First-principles data

Within DD-PBE0 on HSE06 geometries, Si on Zn's site next to a vacancy of Zn in wurtzite ZnO (P63mc) (charge +1, spin 1/2, about C1 symmetry, nucleus: Zn with 4 O at 1.94 to 2.00 Å, 2.0 Å from the atom with the most spin, the lower in isotropic coupling's size of 2 such) (remark: the isotropic part lacks core polarization) is found to have an isotropic hyperfine coupling constant of ⁶⁷Zn of -17.7 MHz and an axial hyperfine parameter b(⁶⁷Zn) (where A∥ = a + 2b) of -1.71 MHz.

Within r²SCAN on HSE06 geometries, W on In's site next to a vacancy of Ga in InGaZnO4 (P2/m) (Ga and Zn ordered in rows, charge +1, spin 1/2, on the In site with 6 O at a mean 2.19 Å, about C1 symmetry, nucleus: Zn with 4 O at 1.94 to 2.00 Å, 1.97 Å from the atom with the most spin) (remark: not fully relaxed; the isotropic part lacks core polarization) is found to have an isotropic hyperfine coupling constant of ⁶⁷Zn of -18.9 MHz and an axial hyperfine parameter b(⁶⁷Zn) (where A∥ = a + 2b) of -2.83 MHz.